Simulation summary

| Crystal | System | Method | Remark | Optical ionization energy (vertical) for electron detrapping from charge -2 [eV] |
|---|---|---|---|---|
| monoclinic gallium(III) oxide | Li atom occupying a Ga lattice site complexed with an O-site vacancy, with the Ga site 6-coordinated by O (⟨d⟩ = 2.00 Å) and the O site 3-coordinated by Ga (⟨d⟩ = 1.87 Å), net spin moment 1 μ_B at q = -1, 0 μ_B at q = -2, q = -1 metastable | r²SCAN | one charge is never the lowest (negative U); such energies were too low in their lab check | 2.37 |